the gas-phase protolysis RhF6 + (CH3)2NNH2 → Rh(CH3N(CH3)NH)F5 + HF by PW6B95-D3(BJ) on a saddle from the learned potential OrbMol-v2 (remark: not checked against measurements; DFT didn't confirm this saddle) => transition-state electronic energy relative to the separated reactants (quartet path) -225.3 kJ/mol
addition channel of the gas-phase RuOF4 + SiH4 reaction leading to RuH(SiH3O)F4 by PBE0-D3(BJ) on a saddle from the learned potential OrbMol-v2 (remark: not checked against measurements; DFT didn't confirm this saddle) => singlet TS electronic energy with respect to the isolated reactants 90.4 kJ/mol
gas-phase ligand exchange Rh(Me-amd)(CO)2 + Al(CH3)3 → Rh(CH3)(CO)2 + Al(Me-amd)(CH3)2, Me-amd: N,N'-dimethylacetamidinate by r²SCAN-D4 on a saddle from the learned potential OrbMol-v2 (remark: not checked against measurements; DFT didn't confirm this saddle) => electronic energy of the transition structure in step 2 of the 2-step singlet mechanism referenced to the isolated reactants -146.6 kJ/mol
homogeneous gas-phase silylation step ZrF4 + SiHCl3 → Zr(SiCl3)F3 + HF by PW6B95-D3(BJ) on a saddle from the learned potential OrbMol-v2 (remark: not checked against measurements; DFT didn't confirm this saddle) => electronic energy of the transition structure in step 2 of the 2-step singlet mechanism referenced to the isolated reactants 172.7 kJ/mol
formation of MoH(GeH3)(CO)5 from Mo(CO)5 and GeH4 by gas-phase oxidative addition by r²SCAN-D4 on a saddle from the learned potential OrbMol-v2 (remark: not checked against measurements; DFT didn't confirm this saddle) => electronic energy of the transition structure in step 2 of the 2-step singlet mechanism referenced to the isolated reactants 190.6 kJ/mol
homogeneous gas-phase silylation step Ti(CH3)Cl3 + Si2Cl6 → Ti(SiCl3)Cl3 + SiCl3CH3 by r²SCAN-D4 on a saddle from the learned potential OrbMol-v2 (remark: not checked against measurements; DFT didn't confirm this saddle) => singlet TS electronic energy with respect to the isolated reactants 190.4 kJ/mol
gas-phase abstraction from SiHCl3 by atomic bromine to form SiCl3 and HBr by ωB97M-V on a saddle from the learned potential OrbMol-v2 (remark: not checked against measurements; DFT didn't confirm this saddle) => electronic energy of the doublet transition state relative to the separated reactants 20.1 kJ/mol
gas-phase oxidative addition NbHCp2 + HCl → NbH2Cp2Cl by r²SCAN-D4 on a saddle from the learned potential OrbMol-v2 (remark: not checked against measurements; DFT didn't confirm this saddle) => transition-state electronic energy relative to the separated reactants, triplet path 144.8 kJ/mol
gas-phase reaction Hf(CH3)2Cp2 + Si(OH)(OSiH3)3 → Hf(CH3)2Cp(OH) + Si(OSiH3)3(cyclo[CHCHCHCHCH]), second reactant: a molecular model of a lone silanol; surface modeled: silica by ωB97M-V on a saddle from the learned potential OrbMol-v2 (remark: not checked against measurements; DFT didn't confirm this saddle) => singlet TS electronic energy with respect to the isolated reactants 126.1 kJ/mol
gas-phase reaction W(CH3O)2Cl3 + CH3OH → W(CH3O)3Cl2 + HCl by ωB97M-V on a saddle from the learned potential OrbMol-v2 (remark: not checked against measurements; DFT didn't confirm this saddle; strong spin-orbit coupling is left out) => electronic energy of the doublet transition state relative to the separated reactants -11.8 kJ/mol
gas-phase oxygen transfer Ru(CH3)Cp(CO) + N2O → RuO(CH3)Cp(CO) + N2 by ωB97M-V on a saddle from the learned potential OrbMol-v2 (remark: not checked against measurements; DFT didn't confirm this saddle; a far lower saddle may exist) => triplet TS2 electronic energy versus separated reactants, 2-step path 48.0 kJ/mol
the gas-phase reaction MoH2Cp2 + cyclo[NHSiH2NHSiH2] → MoH(NHSiH2NHSiH3)Cp2, second reactant: a molecular model of a silazane ring of two Si; surface modeled: silicon nitride by PBE0-D3(BJ) on a saddle from the learned potential OrbMol-v2 (remark: not checked against measurements; DFT didn't confirm this saddle; a structure keeps a stray imaginary mode) => singlet TS electronic energy with respect to the isolated reactants 148.7 kJ/mol